Within HSE06 hybrid DFT, the (110) surface of LaTaO₄ (#36) (11.4 Å film) is found to have a theoretical minimum direct band gap of 5.629 eV. A film, in (001) orientation, of BaY₃Ru (about 13 Å thick (on the ordered crystal's own axes), with Ca for the outermost Ba) was studied in HSE06 hybrid DFT, where its theoretical E_g equals 0.00 eV. A film, in (101̄0) orientation, of MgCd₂S₃ (about 10 Å thick ({211} on the underlying cubic axes)) was studied in mTASK, where its electron affinity (EA) equals 3.27 eV. Within DFT (PBEsol), neutral antisite Te on the Se sublattice (TeSe) in Fr₃TeSe (#174) (30-atom cell, from the pure elements) is found to have a formation enthalpy of 0.26 eV.